Calculated properties

* LuOs2 in P63/mmc, r2SCAN structure: PBEsol + Boltzmann transport with a constant mean free path (remark: the same calculation in r2SCAN missed its lab check; a component's sign depends on the scattering that is assumed; so anisotropic that a polycrystal's value can lie far from the mean) weak-field ordinary Hall coefficient at 295 K with the magnetic field along the a axis 1.24 ×10⁻¹⁰ m³/C, ordinary weak-field Hall coefficient at 295 K with the field along the c axis (negative for electron-like carriers) 1.98 ×10⁻¹⁰ m³/C, direction-averaged ordinary low-field Hall coefficient RH at 295 K (negative for electrons) 1.48 ×10⁻¹⁰ m³/C
* ScNi2Si2 in I4/mmm, r2SCAN structure: PBEsol + Boltzmann transport with a constant mean free path (remark: the same calculation in r2SCAN missed its lab check) weak-field ordinary Hall coefficient at 295 K with the magnetic field along the a axis 0.982 ×10⁻¹⁰ m³/C, ordinary weak-field Hall coefficient at 295 K with the field along the c axis (negative for electron-like carriers) -0.092 ×10⁻¹⁰ m³/C, direction-averaged ordinary low-field Hall coefficient RH at 295 K (negative for electrons) 0.624 ×10⁻¹⁰ m³/C
* hexagonal BaCuAs in P6₃/mmc, No. 194, DFT-r2SCAN optimised crystal structure: PBEsol + Boltzmann transport with a constant relaxation time (remark: the same calculation in r2SCAN missed its lab check on Hall coefficients for a constant mean free path; without dispersion, so weakly bound layers or chains may lie too far apart; it has a gap, or nearly one, in some functional, so may be no metal; the mean Hall coefficient's sign depends on the scattering that is assumed; so anisotropic that a polycrystal's value can lie far from the mean) weak-field ordinary Hall coefficient at 295 K with the magnetic field along the a axis -24.5 ×10⁻¹⁰ m³/C, ordinary weak-field Hall coefficient at 295 K with the field along the c axis (negative for electron-like carriers) 142 ×10⁻¹⁰ m³/C, direction-averaged ordinary low-field Hall coefficient RH at 295 K (negative for electrons) 31.1 ×10⁻¹⁰ m³/C
* tetragonal PdBi₂, DFT-r2SCAN optimised crystal structure: HSE06 + Boltzmann transport with a constant mean free path (remark: the same calculation in r2SCAN missed its lab check; without dispersion, so weakly bound layers or chains may lie too far apart; the lattice has imaginary phonons at 295 K in one or more functionals) weak-field ordinary Hall coefficient at 295 K with the magnetic field along the a axis -2.24 ×10⁻¹⁰ m³/C, ordinary weak-field Hall coefficient at 295 K with the field along the c axis (negative for electron-like carriers) -2.90 ×10⁻¹⁰ m³/C, direction-averaged ordinary low-field Hall coefficient RH at 295 K (negative for electrons) -2.46 ×10⁻¹⁰ m³/C
* tetragonal LuNi₂B₂C in I4/mmm, No. 139, DFT-r2SCAN optimised crystal structure: PBEsol + Boltzmann transport with a constant relaxation time (remark: the same calculation in r2SCAN missed its lab check on Hall coefficients for a constant mean free path) weak-field ordinary Hall coefficient at 295 K with the magnetic field along the a axis -1.65 ×10⁻¹⁰ m³/C, ordinary weak-field Hall coefficient at 295 K with the field along the c axis (negative for electron-like carriers) -2.03 ×10⁻¹⁰ m³/C, direction-averaged ordinary low-field Hall coefficient RH at 295 K (negative for electrons) -1.78 ×10⁻¹⁰ m³/C
* cubic Ni₃CdN in Pm3̄m, No. 221, DFT-r2SCAN optimised crystal structure: r2SCAN + Boltzmann transport with a constant mean free path (remark: this method missed its lab check; the mean Hall coefficient's sign depends on the scattering that is assumed; the bands' parts of the mean Hall coefficient nearly cancel, so unequal scattering could change even its sign) low-field Hall coefficient R0 at T = 295 K 0.710 ×10⁻¹⁰ m³/C
* tetragonal SrNi₂Ge₂ in I4/mmm, No. 139, DFT-r2SCAN optimised crystal structure: LAK + Boltzmann transport with a constant mean free path (remark: the same calculation in r2SCAN missed its lab check) weak-field ordinary Hall coefficient at 295 K with the magnetic field along the a axis 0.103 ×10⁻¹⁰ m³/C, ordinary weak-field Hall coefficient at 295 K with the field along the c axis (negative for electron-like carriers) 0.553 ×10⁻¹⁰ m³/C, direction-averaged ordinary low-field Hall coefficient RH at 295 K (negative for electrons) 0.253 ×10⁻¹⁰ m³/C
* Heusler ScCu2In in Fm-3m: RPBE + Boltzmann transport with electron-phonon scattering (remark: the same calculation in r2SCAN missed its lab check on Hall coefficients for a constant mean free path; may not be converged) low-field Hall coefficient R0 at T = 295 K 0.221 ×10⁻¹⁰ m³/C, phonon-limited Hall mobility μH at 295 K 1.4 cm²/Vs
* La3TiSb5 in P63/mcm, r2SCAN structure: PBEsol + Boltzmann transport with a constant mean free path (remark: the same calculation in r2SCAN missed its lab check; without dispersion, so weakly bound layers or chains may lie too far apart; the mean Hall coefficient's sign depends on the scattering that is assumed; so anisotropic that a polycrystal's value can lie far from the mean) weak-field ordinary Hall coefficient at 295 K with the magnetic field along the a axis 7.17 ×10⁻¹⁰ m³/C, ordinary weak-field Hall coefficient at 295 K with the field along the c axis (negative for electron-like carriers) -21.3 ×10⁻¹⁰ m³/C, direction-averaged ordinary low-field Hall coefficient RH at 295 K (negative for electrons) -2.32 ×10⁻¹⁰ m³/C
* Heusler YPd₂Pb, DFT-r2SCAN optimised crystal structure: LAK + Boltzmann transport with a constant mean free path (remark: the same calculation in r2SCAN missed its lab check; the lattice has imaginary phonons at 295 K in one or more functionals) low-field Hall coefficient R0 at T = 295 K 2.90 ×10⁻¹⁰ m³/C
* Pt2Al3 in P-3m1, r2SCAN structure: r2SCAN + spin-orbit coupling + Boltzmann transport with a constant relaxation time (remark: the same calculation in r2SCAN missed its lab check on Hall coefficients for a constant mean free path) weak-field ordinary Hall coefficient at 295 K with the magnetic field along the a axis 4.35 ×10⁻¹⁰ m³/C, ordinary weak-field Hall coefficient at 295 K with the field along the c axis (negative for electron-like carriers) 4.99 ×10⁻¹⁰ m³/C, direction-averaged ordinary low-field Hall coefficient RH at 295 K (negative for electrons) 4.56 ×10⁻¹⁰ m³/C
* orthorhombic Ca₃Tl₅ in Cmcm, No. 63, crystal structure from r2SCAN, cell edges b, a, c in order of increasing length: r2SCAN + spin-orbit coupling + Boltzmann transport with a constant mean free path (remark: the same calculation in r2SCAN missed its lab check; a component's sign depends on the scattering that is assumed) weak-field ordinary Hall coefficient at 295 K with the magnetic field along the a axis -0.497 ×10⁻¹⁰ m³/C, low-field ordinary Hall constant at 295 K for a field applied along the b direction (positive if hole-like) 8.29 ×10⁻¹⁰ m³/C, ordinary weak-field Hall coefficient at 295 K with the field along the c axis (negative for electron-like carriers) 2.89 ×10⁻¹⁰ m³/C, direction-averaged ordinary low-field Hall coefficient RH at 295 K (negative for electrons) 3.56 ×10⁻¹⁰ m³/C
* Ba3Ge5 in Cmcm, r2SCAN structure, axes b < a < c: LAK + Boltzmann transport with a constant relaxation time (remark: the same calculation in r2SCAN missed its lab check on Hall coefficients for a constant mean free path; a component's sign depends on the scattering that is assumed) weak-field ordinary Hall coefficient at 295 K with the magnetic field along the a axis 9.77 ×10⁻¹⁰ m³/C, low-field ordinary Hall constant at 295 K for a field applied along the b direction (positive if hole-like) 7.42 ×10⁻¹⁰ m³/C, ordinary weak-field Hall coefficient at 295 K with the field along the c axis (negative for electron-like carriers) 0.655 ×10⁻¹⁰ m³/C, direction-averaged ordinary low-field Hall coefficient RH at 295 K (negative for electrons) 5.95 ×10⁻¹⁰ m³/C
* L10 CuAu in P4/mmm, r2SCAN structure: HSE06 + Boltzmann transport with a constant mean free path (remark: the same calculation in r2SCAN missed its lab check; the lattice has imaginary phonons at 295 K in one or more functionals) weak-field ordinary Hall coefficient at 295 K with the magnetic field along the a axis -0.583 ×10⁻¹⁰ m³/C, ordinary weak-field Hall coefficient at 295 K with the field along the c axis (negative for electron-like carriers) -0.604 ×10⁻¹⁰ m³/C, direction-averaged ordinary low-field Hall coefficient RH at 295 K (negative for electrons) -0.590 ×10⁻¹⁰ m³/C
* inverse perovskite Ti₃InC, DFT-r2SCAN optimised crystal structure: r2SCAN + Boltzmann transport with a constant relaxation time (remark: this method missed its lab check on Hall coefficients for a constant mean free path) low-field Hall coefficient R0 at T = 295 K 1.97 ×10⁻¹⁰ m³/C
* hexagonal La₃MgBi₅ in P6₃/mcm, No. 193, DFT-r2SCAN optimised crystal structure: r2SCAN + spin-orbit coupling + Boltzmann transport with a constant relaxation time (remark: the same calculation in r2SCAN missed its lab check on Hall coefficients for a constant mean free path; without dispersion, so weakly bound layers or chains may lie too far apart; a component's sign depends on the scattering that is assumed) weak-field ordinary Hall coefficient at 295 K with the magnetic field along the a axis -13.2 ×10⁻¹⁰ m³/C, ordinary weak-field Hall coefficient at 295 K with the field along the c axis (negative for electron-like carriers) 1.55 ×10⁻¹⁰ m³/C, direction-averaged ordinary low-field Hall coefficient RH at 295 K (negative for electrons) -8.26 ×10⁻¹⁰ m³/C
* monoclinic CuNbTe₂ in P2₁/m, No. 11, crystal structure from r2SCAN, cell edges b, a, c in order of increasing length: PBEsol + Boltzmann transport with a constant relaxation time (remark: the same calculation in r2SCAN missed its lab check on Hall coefficients for a constant mean free path; so anisotropic that a polycrystal's value can lie far from the mean) direction-averaged ordinary low-field Hall coefficient RH at 295 K (negative for electrons) 0.227 ×10⁻¹⁰ m³/C
* hexagonal Lu₅Si₃C in P6₃/mcm, No. 193, DFT-r2SCAN optimised crystal structure: r2SCAN + Boltzmann transport with a constant relaxation time (remark: this method missed its lab check on Hall coefficients for a constant mean free path; a component's sign depends on the scattering that is assumed; so anisotropic that a polycrystal's value can lie far from the mean) weak-field ordinary Hall coefficient at 295 K with the magnetic field along the a axis 11.1 ×10⁻¹⁰ m³/C, ordinary weak-field Hall coefficient at 295 K with the field along the c axis (negative for electron-like carriers) 4.00 ×10⁻¹⁰ m³/C, direction-averaged ordinary low-field Hall coefficient RH at 295 K (negative for electrons) 8.72 ×10⁻¹⁰ m³/C
* La3Sn5 in Cmcm, r2SCAN structure, axes b < a < c: r2SCAN + spin-orbit coupling + Boltzmann transport with a constant mean free path (remark: the same calculation in r2SCAN missed its lab check) weak-field ordinary Hall coefficient at 295 K with the magnetic field along the a axis -7.34 ×10⁻¹⁰ m³/C, low-field ordinary Hall constant at 295 K for a field applied along the b direction (positive if hole-like) -8.12 ×10⁻¹⁰ m³/C, ordinary weak-field Hall coefficient at 295 K with the field along the c axis (negative for electron-like carriers) -2.52 ×10⁻¹⁰ m³/C, direction-averaged ordinary low-field Hall coefficient RH at 295 K (negative for electrons) -5.99 ×10⁻¹⁰ m³/C
* cubic LiNi₂Si in Fm3̄m, No. 225, DFT-r2SCAN optimised crystal structure: LAK + Boltzmann transport with a constant relaxation time (remark: the same calculation in r2SCAN missed its lab check on Hall coefficients for a constant mean free path) low-field Hall coefficient R0 at T = 295 K 0.502 ×10⁻¹⁰ m³/C
* tetragonal BaPtGe₃ in I4mm, No. 107, DFT-r2SCAN optimised crystal structure: r2SCAN + spin-orbit coupling + Boltzmann transport with a constant relaxation time (remark: the same calculation in r2SCAN missed its lab check on Hall coefficients for a constant mean free path; a component's sign depends on the scattering that is assumed) weak-field ordinary Hall coefficient at 295 K with the magnetic field along the a axis 2.78 ×10⁻¹⁰ m³/C, ordinary weak-field Hall coefficient at 295 K with the field along the c axis (negative for electron-like carriers) 4.85 ×10⁻¹⁰ m³/C, direction-averaged ordinary low-field Hall coefficient RH at 295 K (negative for electrons) 3.47 ×10⁻¹⁰ m³/C
* hexagonal KSn₂ in P6₃/mmc, No. 194, DFT-r2SCAN optimised crystal structure: HSE06 + Boltzmann transport with a constant mean free path (remark: the same calculation in r2SCAN missed its lab check) weak-field ordinary Hall coefficient at 295 K with the magnetic field along the a axis -0.052 ×10⁻¹⁰ m³/C, ordinary weak-field Hall coefficient at 295 K with the field along the c axis (negative for electron-like carriers) -4.35 ×10⁻¹⁰ m³/C, direction-averaged ordinary low-field Hall coefficient RH at 295 K (negative for electrons) -1.49 ×10⁻¹⁰ m³/C
* YNi2Ge2 in I4/mmm, r2SCAN structure: HSE06 + Boltzmann transport with a constant mean free path (remark: the same calculation in r2SCAN missed its lab check) weak-field ordinary Hall coefficient at 295 K with the magnetic field along the a axis 0.768 ×10⁻¹⁰ m³/C, ordinary weak-field Hall coefficient at 295 K with the field along the c axis (negative for electron-like carriers) -1.05 ×10⁻¹⁰ m³/C, direction-averaged ordinary low-field Hall coefficient RH at 295 K (negative for electrons) 0.160 ×10⁻¹⁰ m³/C
* orthorhombic CaPdIn₄ in Cmcm, No. 63, r²SCAN geometry, a < c < b setting: LAK + Boltzmann transport with a constant relaxation time (remark: the same calculation in r2SCAN missed its lab check on Hall coefficients for a constant mean free path) weak-field ordinary Hall coefficient at 295 K with the magnetic field along the a axis 0.381 ×10⁻¹⁰ m³/C, low-field ordinary Hall constant at 295 K for a field applied along the b direction (positive if hole-like) -0.061 ×10⁻¹⁰ m³/C, ordinary weak-field Hall coefficient at 295 K with the field along the c axis (negative for electron-like carriers) 1.86 ×10⁻¹⁰ m³/C, direction-averaged ordinary low-field Hall coefficient RH at 295 K (negative for electrons) 0.726 ×10⁻¹⁰ m³/C